DFT (PBEsol) gives Al$_{4}$Co$_{3}$ (space group No. 139) a density of states within about 0.2 eV of the Fermi level of 0.648 states/eV per atom, a spin polarisation near the Fermi level of -30.99 %, a shear modulus (Hill average) of 70.53 GPa, a Young's modulus (Hill average) of 183.1 GPa, an elastic constant C11 of 188.3 GPa and an elastic constant C12 of 151.5 GPa. MS0 predicts that Ba$_{2}$CoCuN (space group No. 123) (constrained to the Ba$_{2}$CoAuN lattice) has a density of states within about 0.2 eV of the Fermi level of 0.537 states/eV per atom and a spin polarisation near the Fermi level of -33.77 %. vdW-DF-C09 predicts that Ga$_{2}$Ir$_{3}$Nb (space group No. 123) (P = 5 GPa) has a density of states within about 0.2 eV of the Fermi level of 0.291 states/eV per atom. BEEF-vdW gives Co$_{4}$RuZr (space group No. 216) a density of states within about 0.2 eV of the Fermi level of 1.076 states/eV per atom, a spin polarisation near the Fermi level of -61.89 % and a largest spin moment on one atom of 1.482 μB. r2SCAN meta-GGA predicts that CuPbY (space group No. 194) has a density of states within about 0.2 eV of the Fermi level of 0.290 states/eV per atom, a shear modulus (Hill average) of 44.62 GPa, a Young's modulus (Hill average) of 111.7 GPa, an elastic constant C11 of 158.1 GPa, an elastic constant C12 of 63.08 GPa and an elastic constant C13 of 47.19 GPa. sX-LDA predicts that InSbSn (space group No. 216) has a density of states within about 0.2 eV of the Fermi level of 0.628 states/eV per atom and a mean Fermi velocity of 9.841 10⁵ m/s. vdW-DF3-opt1 gives MnP-type molybdenum monoarsenide (space group No. 62) ([010] axis strained uniaxially by -0.75%) a density of states within about 0.2 eV of the Fermi level of 0.607 states/eV per atom. r²SCAN+D3(BJ) predicts that S$_{2}$Se$_{4}$Ti$_{2}$V (space group No. 156) (constrained to the TaTi$_{2}$S$_{2}$Se$_{4}$ lattice) has a density of states within about 0.2 eV of the Fermi level of 0.128 states/eV per atom, a spin polarisation near the Fermi level of 55.20 % and a largest spin moment on one atom of 1.218 μB. r²SCAN+rVV10 gives Cd$_{4}$PbS$_{5}$ (space group No. 139) a density of states within about 0.2 eV of the Fermi level of 0.054 states/eV per atom. DFT (PBEsol) predicts that NiAu5In2 (space group Pmm2) has a density of states within about 0.2 eV of the Fermi level of 0.392 states/eV per atom. HSEsol predicts that NbSn2Se2S4 (space group C2/m) (+1.5% biaxial strain in the (001) plane) has a density of states within about 0.2 eV of the Fermi level of 0.177 states/eV per atom. DFT (PBEsol) predicts that europium disilicide (EuSi$_{2}$) (space group No. 141) (remark: doubtful) has a density of states within about 0.2 eV of the Fermi level of 0.646 states/eV per atom. LAK predicts that AuGa$_{4}$Pt$_{3}$Sr$_{2}$ (space group No. 115) (biaxially strained by -1% in the (001) plane) has a density of states within about 0.2 eV of the Fermi level of 0.464 states/eV per atom. DFT-LDA gives VS2 (space group P42/mnm) a density of states within about 0.2 eV of the Fermi level of 0.869 states/eV per atom. r2SCAN meta-GGA gives CeIrAl4Ge2 (space group No. 123) (remark: doubtful: the average over energy may be far from the value at the Fermi level itself, and can even change the other way) a density of states within about 0.2 eV of the Fermi level of 0.704 states/eV per atom. PBEsol+SOC predicts that CePdAs2 (space group No. 129) has a density of states within about 0.2 eV of the Fermi level of 0.971 states/eV per atom.